Formula & Method & Remark & Result \\
\hline
ZnO/Mg0.125Zn0.875O on In0.125Ga0.875N(0001) & HSE06 + SOC & this method failed a lab check: barrier for holes & valence-band edge of the first layer above that of the second layer 0.103 eV \\
In$_{0.0625}$Ga$_{0.9375}$P$_{0.3125}$Sb$_{0.6875}$/Hg$_{0.1875}$Zn$_{0.8125}$Se$_{0.625}$Te$_{0.375}$ heterojunction grown on InP(110) & HSE06 + SOC & - & valence-band edge of the first layer above that of the second layer 0.835 eV; computed bandgap of the second layer 1.373 eV \\
BiAlO3/La0.5Bi0.5GaO3 on BiAlO3(001) & a dielectric-dependent hybrid + SOC & - & valence-band edge of the first layer above that of the second layer 0.383 eV; computed bandgap of the first layer 2.973 eV; computed bandgap of the second layer 3.873 eV \\
β-Ga$_{2}$O$_{3}$/β-(Al$_{x}$Ga$_{1-x}$)$_{2}$O$_{3}$ (x = 0.125) heterojunction grown on β-Al$_{1.25}$Ga$_{0.75}$O$_{3}$(010) & a dielectric-dependent hybrid + SOC & this method failed a lab check: barrier for holes & valence-band edge of the first layer above that of the second layer -0.020 eV \\
LaGaO$_{3}$/SrTiO$_{3}$ heterojunction grown on SrTiO$_{3}$(001) & a dielectric-dependent hybrid + SOC & - & valence-band edge of the first layer above that of the second layer -0.323 eV; computed bandgap of the first layer 5.777 eV; computed bandgap of the second layer 3.447 eV \\
PbHf0.5Sn0.5O3/SrTiO3 on KNbO3(001) & a dielectric-dependent hybrid + SOC & - & valence-band edge of the first layer above that of the second layer 0.297 eV; computed bandgap of the first layer 3.179 eV; computed bandgap of the second layer 3.355 eV \\
MgSe$_{1-x}$Te$_{x}$ (x = 0.375)/AlSb heterojunction grown on InAs(110) & HSE06 + SOC & - & valence-band edge of the first layer above that of the second layer -1.694 eV; computed bandgap of the first layer 2.862 eV; computed bandgap of the second layer 1.362 eV \\
LaAl$_{x}$Y$_{1-x}$O$_{3}$ (x = 0.75)/LaGa$_{x}$Sc$_{1-x}$O$_{3}$ (x = 0.5) heterojunction grown on SrTiO$_{3}$(001) & a dielectric-dependent hybrid + SOC & - & valence-band edge of the first layer above that of the second layer -0.020 eV; computed bandgap of the first layer 6.404 eV; computed bandgap of the second layer 6.711 eV \\
Ba$_{0.5}$Pb$_{0.5}$Hf$_{0.75}$Ti$_{0.25}$O$_{3}$/KTaO$_{3}$ heterojunction grown on Ba$_{0.5}$Pb$_{0.5}$Hf$_{0.75}$Ti$_{0.25}$O$_{3}$(001) & a dielectric-dependent hybrid + SOC & - & valence-band edge of the first layer above that of the second layer 0.383 eV; computed bandgap of the first layer 3.719 eV; computed bandgap of the second layer 3.545 eV \\
PbHf0.25Sn0.75O3/SrZrO3 on BaSnO3(001) & a dielectric-dependent hybrid + SOC & - & valence-band edge of the first layer above that of the second layer 0.971 eV; computed bandgap of the first layer 3.433 eV; computed bandgap of the second layer 5.916 eV \\
GaN/In$_{0.1875}$Al$_{0.6875}$Ga$_{0.125}$N heterojunction grown on GaN(0001) & HSE06 + SOC & this method failed a lab check: barrier for holes & valence-band edge of the first layer above that of the second layer 0.324 eV \\
Zn$_{x}$Cd$_{1-x}$S (x = 0.5)/In$_{0.5625}$Al$_{0.4375}$As$_{0.3125}$P$_{0.6875}$ heterojunction grown on Ge$_{0.96875}$Sn$_{0.03125}$(110) & HSE06 + SOC & - & valence-band edge of the first layer above that of the second layer -1.025 eV; computed bandgap of the first layer 2.495 eV; computed bandgap of the second layer 1.892 eV \\
Ba$_{x}$Sr$_{1-x}$ZrO$_{3}$ (x = 0.5)/Ba$_{x}$Ca$_{1-x}$HfO$_{3}$ (x = 0.5) heterojunction grown on Ba$_{0.5}$Ca$_{0.5}$HfO$_{3}$(001) & a dielectric-dependent hybrid + SOC & - & valence-band edge of the first layer above that of the second layer 0.012 eV; computed bandgap of the first layer 5.555 eV; computed bandgap of the second layer 6.051 eV \\
Ba0.5Ca0.5Sn0.25Ti0.75O3/La0.5Y0.5ScO3 on SrTiO3(001) & a dielectric-dependent hybrid + SOC & - & valence-band edge of the first layer above that of the second layer -0.097 eV; computed bandgap of the first layer 3.737 eV; computed bandgap of the second layer 6.366 eV \\
β-(Al$_{x}$In$_{1-x}$)$_{2}$O$_{3}$ (x = 0.75)/β-AlGaO$_{3}$ heterojunction grown on β-AlGaO$_{3}$(010) & a dielectric-dependent hybrid + SOC & this method failed a lab check: barrier for holes & valence-band edge of the first layer above that of the second layer -0.237 eV \\
KTaO$_{3}$/AgTa$_{x}$Nb$_{1-x}$O$_{3}$ (x = 0.75) heterojunction grown on AgTa$_{0.75}$Nb$_{0.25}$O$_{3}$(001) & a dielectric-dependent hybrid + SOC & - & valence-band edge of the first layer above that of the second layer -0.752 eV; computed bandgap of the first layer 3.831 eV; computed bandgap of the second layer 2.903 eV \\
K$_{0.5}$Ag$_{0.5}$Nb$_{0.75}$Sb$_{0.25}$O$_{3}$/NaNb$_{x}$Sb$_{1-x}$O$_{3}$ (x = 0.5) heterojunction grown on K$_{0.5}$Ag$_{0.5}$Nb$_{0.75}$Sb$_{0.25}$O$_{3}$(001) & a dielectric-dependent hybrid + SOC & - & valence-band edge of the first layer above that of the second layer 0.525 eV; computed bandgap of the first layer 2.969 eV; computed bandgap of the second layer 4.363 eV \\
BaZrO3/BaZr0.5Ti0.5O3 on BaZrO3(001) & a dielectric-dependent hybrid + SOC & - & valence-band edge of the first layer above that of the second layer -0.392 eV; computed bandgap of the first layer 5.163 eV; computed bandgap of the second layer 3.887 eV \\
Ba$_{0.5}$Sr$_{0.5}$Hf$_{0.25}$Sn$_{0.75}$O$_{3}$/Ba$_{0.5}$Sr$_{0.5}$Zr$_{0.25}$Ti$_{0.75}$O$_{3}$ heterojunction grown on KTaO$_{3}$(001) & a dielectric-dependent hybrid + SOC & - & valence-band edge of the first layer above that of the second layer -0.704 eV; computed bandgap of the first layer 5.220 eV; computed bandgap of the second layer 3.508 eV \\
Ba$_{0.5}$Pb$_{0.5}$Ti$_{0.75}$Ge$_{0.25}$O$_{3}$/AgSbO$_{3}$ heterojunction grown on AgSbO$_{3}$(001) & a dielectric-dependent hybrid + SOC & - & valence-band edge of the first layer above that of the second layer 0.384 eV; computed bandgap of the first layer 2.589 eV; computed bandgap of the second layer 1.001 eV \\
Al$_{x}$Ga$_{1-x}$N (x = 0.25)/Al$_{x}$Ga$_{1-x}$N (x = 0.4375) heterojunction grown on GaN(0001) & HSE06 + SOC & this method failed a lab check: barrier for holes & valence-band edge of the first layer above that of the second layer 0.084 eV \\
Al0.25Ga0.75N/AlN on AlN(0001) & HSE06 + SOC & this method failed a lab check: barrier for holes & valence-band edge of the first layer above that of the second layer 0.642 eV \\
β-Ga$_{2}$O$_{3}$/β-Al$_{0.5}$In$_{0.25}$Ga$_{1.25}$O$_{3}$ heterojunction grown on β-Al$_{0.5}$In$_{0.25}$Ga$_{1.25}$O$_{3}$(001) & a dielectric-dependent hybrid + SOC & this method failed a lab check: barrier for holes & valence-band edge of the first layer above that of the second layer -0.069 eV \\
Si$_{1-x}$Ge$_{x}$ (x = 0.9375)/Cd$_{x}$Mg$_{1-x}$S (x = 0.0625) heterojunction grown on Ge(110) & HSE06 + SOC & - & valence-band edge of the first layer above that of the second layer 3.074 eV; computed bandgap of the first layer 0.740 eV; computed bandgap of the second layer 4.264 eV \\
LaSc$_{x}$In$_{1-x}$O$_{3}$ (x = 0.5)/BaSnO$_{3}$ heterojunction grown on Ba$_{0.5}$Pb$_{0.5}$ZrO$_{3}$(001) & a dielectric-dependent hybrid + SOC & - & valence-band edge of the first layer above that of the second layer 0.446 eV; computed bandgap of the first layer 6.175 eV; computed bandgap of the second layer 2.824 eV \\
Ba0.5Sr0.5HfO3/LaAl0.5Y0.5O3 on Ba0.5Sr0.5HfO3(001) & a dielectric-dependent hybrid + SOC & - & valence-band edge of the first layer above that of the second layer -0.486 eV; computed bandgap of the first layer 6.000 eV; computed bandgap of the second layer 6.495 eV \\
La0.5Y0.5Al0.75In0.25O3/La0.5Y0.5GaO3 on LSAT(001) & a dielectric-dependent hybrid + SOC & - & valence-band edge of the first layer above that of the second layer 0.068 eV; computed bandgap of the first layer 7.036 eV; computed bandgap of the second layer 6.073 eV \\
KNbO$_{3}$/Na$_{x}$Ag$_{1-x}$TaO$_{3}$ (x = 0.5) heterojunction grown on KNbO$_{3}$(001) & a dielectric-dependent hybrid + SOC & - & valence-band edge of the first layer above that of the second layer -0.250 eV; computed bandgap of the first layer 2.889 eV; computed bandgap of the second layer 3.522 eV \\
SrSnO$_{3}$/SrTiO$_{3}$ heterojunction grown on GdScO$_{3}$(001) & a dielectric-dependent hybrid + SOC & - & valence-band edge of the first layer above that of the second layer -1.030 eV; computed bandgap of the first layer 4.499 eV; computed bandgap of the second layer 3.403 eV \\
LaScO$_{3}$/Ba$_{0.5}$Sr$_{0.5}$Sn$_{0.75}$Ge$_{0.25}$O$_{3}$ heterojunction grown on LaScO$_{3}$(001) & a dielectric-dependent hybrid + SOC & - & valence-band edge of the first layer above that of the second layer 0.382 eV; computed bandgap of the first layer 6.168 eV; computed bandgap of the second layer 3.117 eV \\
LaScO3/K0.5Na0.5NbO3 on CaZrO3(001) & a dielectric-dependent hybrid + SOC & - & valence-band edge of the first layer above that of the second layer -0.180 eV; computed bandgap of the first layer 6.189 eV; computed bandgap of the second layer 2.925 eV \\
Mg$_{0.125}$Cd$_{0.125}$Zn$_{0.75}$O/Cd$_{x}$Zn$_{1-x}$O (x = 0.0625) heterojunction grown on In$_{0.1875}$Al$_{0.8125}$N(0001) & HSE06 + SOC & this method failed a lab check: barrier for holes & valence-band edge of the first layer above that of the second layer -0.116 eV \\